DFT results

An arsenic substitutional on silicon (next to 3 Ge and 1 Si) in SnGe₇Si₄ (Pm, No. 6) (doped with 12.5% arsenic) was studied in DFT (PBEsol), where its calculated energy of the lowest unoccupied state relative to the highest occupied state equals 0.000 eV. Within PBEsol+U, a molybdenum substitutional on magnesium in Mg₂SiO₄ (Fd3̄m, No. 227) (1 in every 16 substituted) is found to have a calculated energy of the lowest unoccupied state relative to the highest occupied state of 2.098 eV. P substituting for O (site 3 of 3) in Ba3La4O9 (R3) (1 in 18) was studied in HISS, where its calculated energy of the lowest unoccupied state relative to the highest occupied state equals 1.629 eV, its total spin magnetic moment of the cell equals 1 μB and its largest atomic spin magnetic moment equals 0.646 μB. A free-standing 2D crystal of Hf₃Se₂ was studied in r2SCAN meta-GGA, where its calculated energy of the lowest unoccupied state relative to the highest occupied state equals 0.000 eV. A bismuth substitutional on niobium (site 2 of 4) in Nb₄Ta₃N₇ (P3m1, No. 156) (doped with 25% bismuth) was studied in HSE06 hybrid DFT, where its calculated energy of the lowest unoccupied state relative to the highest occupied state equals 0.000 eV. AuMgF₅ (P1̄, No. 2) was studied in HSE06 hybrid DFT, where its calculated energy of the lowest unoccupied state relative to the highest occupied state equals 4.464 eV. Si substituting for P in Ba4Au2AsP (P2/m) (1 in 4) was studied in DFT (PBEsol), where its calculated energy of the lowest unoccupied state relative to the highest occupied state equals 0.000 eV. A neutral sulfur-site vacancy (site 6 of 8) in TiZrHf₂S₈ (P3m1, No. 156) (periodic cell with 36 atoms) was studied in r2SCAN+D3(BJ), where its calculated energy of the lowest unoccupied state relative to the highest occupied state equals 0.000 eV.